Calculated properties

Crystal & Symmetry & System & Theory & Remark & Result \\
\hline
Ca4Ni4Ge3 & Cmcm, orthorhombic & r2SCAN-relaxed structure, a < b < c & HSE06 + Boltzmann transport with a constant relaxation time & the same calculation in r2SCAN missed its lab check on Hall coefficients for a constant mean free path; so anisotropic that a polycrystal's value can lie far from the mean & ordinary Hall coefficient R0 at 295 K in a weak field parallel to a (negative for electron-like carriers) -21.8 ×10⁻¹⁰ m³/C; ordinary Hall effect (OHE) coefficient in a weak b-axis magnetic field at 295 K (negative for electrons) 2.59 ×10⁻¹⁰ m³/C; weak-field ordinary Hall constant at 295 K for a c-axis field (positive if hole-like) -1.21 ×10⁻¹⁰ m³/C; ordinary ⟨RH⟩ (295 K, B → 0, orientation average) -6.82 ×10⁻¹⁰ m³/C \\
CaF2 & Fm-3m, cubic & (311) cleavage, fluorite structure, corrugated cleavage with faces interlocking by 0.82 Å, both F-terminated & PBEsol on rescaled r2SCAN geometries & not checked against measurements; this cut was chosen for its relaxed work, and a flat one may break fewer bonds & sum of the unrelaxed surface energies of the two cleavage faces (γ1 + γ2) 1.912 J/m²; critical stress σc for rigid cleavage, estimated at the r²SCAN peak-stress opening 13.6 GPa \\